Computed values

monoclinic ZrO2 (P21/c), Al on Zr's site next to C on O's site, charge 0, spin 1/2, on the O site with 3 Zr at a mean 2.09 Å, about C1 symmetry, nucleus: Zr with 7 O at 2.06 to 2.29 Å and 1 C at 2.78 Å, 2.78 Å from the atom with the most spin
functional: HSE06
remark: this charge is never the stable one; the isotropic part lacks core polarization
⁹¹Zr anisotropic hyperfine coupling constant b (A∥ = a + 2b): -2.58 MHz